First-principles data

formula	system	method	gallium height increase Δh at 78.19 fs [angstrom]	gallium height increase Δh at 91.75 fs [angstrom]	gallium height increase Δh at 109.16 fs [angstrom]
reconstructed β-Ga$_{2}$O$_{3}$(010) surface, free of adsorbates	recoil ejection of Ga from the surface, kick along the outward normal to the Ga atom, which has 4 Ga-O bonds to the surface and lies 0.29 Å below the highest atom, 1.37 nm² cell at 0 K, one trajectory after a recoil of 14.6 eV	r2SCAN molecular dynamics	3.56	4.01	4.55